a-Al$_{2}$O$_{3}$ with a surface OH coverage of 7.2 per nm², reaction O-H* + SiMe3(OMe) → O-SiMe3* + MeOH (SiMe3(OMe) = methoxytrimethylsilane), 1.11 nm² surface unit cell | r2SCAN+rVV10 (remark: one patch of a glass that a learned potential made; the slab has a lower form) | bond distance of the new Si-O bond in the final state 1.68 Å
TaCl5 adsorbed on Al-terminated Al3Ta(110) | detailed balance with unit sticking on optB88-vdW//rev-vdW-DF2 (remark: the same calculation in rev-vdW-DF2 missed its lab check on binding energies) | log10 of the desorption rate constant in s⁻¹ at 200 °C -6.6 | log10 of the desorption rate constant in s⁻¹ at 300 °C -2.5 | log10 of the desorption rate constant in s⁻¹ at 400 °C 0.4
sigma-5 (210)[001] symmetric tilt grain boundary in fcc Ir with Mn impurity, 1 solute atom per 0.83 nm² | DFT-r2SCAN (remark: not checked against measurements; the fracture surfaces are metastable) | surface binding energy of the solute relative to a substitutional site in bulk Ir, negative for binding, at the most stable site on either fracture surface -0.98 eV
the reaction SiH2Br2* → SiH2Br* + Br* on Mo(110) | harmonic transition-state theory on rev-vdW-DF2 (remark: this method missed its lab check on barriers; it probably has a faster way to split; further bonds break past the saddle) | lg(k$_{fwd}$/s⁻¹) at 200 °C 12.3 | lg(k$_{fwd}$/s⁻¹) at 300 °C 12.4 | lg(k$_{fwd}$/s⁻¹) at 400 °C 12.5 | 300 °C reverse rate constant per site at unit coverages, log10(k/s⁻¹) 2.9 | log₁₀ of the surface reaction probability per collision from the gas phase at 300 °C 0.0
amorphous In-Ga-Zn-O (In:Ga:Zn = 2:1:1), In atom (neighbours O at 2.07, 2.08, 2.12, 2.21, 2.29 and 2.41 Å; nearest metal In at 3.18 Å), quenched, defect-free, sample ID 5 | DFT-r2SCAN (remark: not checked against measurements; a learned potential made the glass) | ΔE$_{B}$(In 1s, initial state) with respect to the pristine-film In average -0.24 eV
abstraction MoI$_{4}$(g) + SiH$_{3}$(g) → MoI$_{3}$(g) + SiH$_{3}$I(g) | transition-state theory with Eckart tunneling on PBE0-D3(BJ)//ωB97X-D3(BJ) (remark: not checked against measurements; in ωB97M-V at 300 °C it's limited by collisions, so only an upper bound; overstated, as the saddle lies below the reactants) | common logarithm of the high-pressure limiting rate coefficient in cm³ molecule⁻¹ s⁻¹ at 100 °C -9.4 | common logarithm of the high-pressure limiting rate coefficient in cm³ molecule⁻¹ s⁻¹ at 200 °C -9.3 | common logarithm of the high-pressure limiting rate coefficient in cm³ molecule⁻¹ s⁻¹ at 300 °C -9.3 | common logarithm of the high-pressure limiting rate coefficient in cm³ molecule⁻¹ s⁻¹ at 400 °C -9.4
hydroxylated ($\bar{1}$11) surface of monoclinic HfO$_{2}$ with 2.3 terminal and 2.3 bridging OH groups per nm², Si atom (bonded to N and 3 C) of intact adsorbed trimethyl(pyrrolidino)silane, adsorbed at a surface density of 0.76 × 10¹⁴ per cm² | r2SCAN ΔSCF on r2SCAN+rVV10 geometries (remark: not checked against measurements) | core-level Si 2p3/2 binding-energy shift (relative to Si bonded to N and 3 C in gaseous SiMe3(NC4H8)) 0.21 eV | initial-state part of the Si 2p3/2 shift (relative to Si bonded to N and 3 C in gaseous SiMe3(NC4H8)) 1.25 eV | final-state (screening) part of the Si 2p3/2 shift (relative to Si bonded to N and 3 C in gaseous SiMe3(NC4H8)) -1.04 eV
wurtzite AlN co-doped with Zn (8.33% of cation sites) and Hf (8.33% of cation sites), (0001) film, +2% biaxial strain, one Al$_{40}$Zn$_{4}$Hf$_{4}$N$_{48}$ SQS | HSE06 on r2SCAN+rVV10 geometries (remark: this method missed its lab check) | calculated energy band gap (counting any defect levels) 3.70 eV
(111) surface of copper with one adatom, reaction CuCl2(PMe3)* + PMe3(g) → CuCl2(PMe3)2* at the added Cu atom (originally bonded to 3 Cu), surface unit cell of 1.37 nm² | RPBE//r2SCAN+rVV10 (remark: not checked against measurements; a ligand lies nearer to the terrace than to the adatom; a state may be metastable) | reaction energy for uptake of the ligand -0.06 eV
gaseous FeMe(CO), name: carbonyl(methyl)iron | ωB97M-V//ωB97X-D3(BJ) (remark: not checked against measurements; spin-contaminated) | adiabatic electron affinity (EA_a) 0.89 eV
the aqueous cleavage of the Si-Si bond of Si(SiH3)F2-SiH3 (a cluster model of silicon) by water (helped by ethylenediamine), 3 further explicit waters, etchant at 1 mol/L, associative path | ωB97M-V/SMD//B3LYP-D4 (remark: this method missed its lab check; in ωB97M-V/SMD it lies below a neighboring minimum, so is no barrier from that side) | ΔG(separated reactants → TS2) at 25 °C (H transfer) -16.4 kJ mol⁻¹
a-SiO$_{2}$ with a surface OH coverage of 4.1 per nm², (1-ethyl-1,4-cyclohexadiene)(ethylbenzene)ruthenium adsorbed on a full inhibitor layer of (dimethylamino)trimethylsilane (bound by SiMe3(NMe2) + H* → SiC3H9* + C2H7N; 2.8 per nm²), less one molecule per cell,, supercell area 1.45 nm², p$_{gas}$ = 10 Pa | transition-state theory on ωB97M-V//r2SCAN+rVV10 (remark: not checked against measurements; one patch of a glass that a learned potential made; the slab has a lower form; with estimated vibrations) | log10(θ) at adsorption-desorption equilibrium for the intact molecule, 250 °C, reactions ignored -6.7